Ca2SbF (space group Cmce) | r²SCAN+rVV10 | volume per atom: 24.8 Å^3/atom
LaSc3Fe (space group Pm-3m) | r2SCAN | volume per atom: 24.7 Å^3/atom
NaSr₂CmTi₄O₁₂ (space group P4̄2m, No. 111) | r2SCAN | volume per atom: 11.6 Å^3/atom
C₁₃H₁₂O₂S₂ (space group P1̄, No. 2) | r²SCAN+rVV10 | volume per atom: 10.1 Å^3/atom